Calculated properties

Task: estimate the HSE06 result for neutral copper on the niobium site in Nb-Pd-Cu compound NbPd₆Cu in #123 (32-atom cell, from the pure elements) (remark: doubtful: it includes the strain energy of another functional's geometry).
Answer: E_form 2.47 eV

Task: estimate the HSE06 result for a neutral Au vacancy in Na3AuIn2 in Fd-3m (24-atom cell, from the pure elements) (remark: doubtful: it includes the strain energy of another functional's geometry).
Answer: E_form 1.51 eV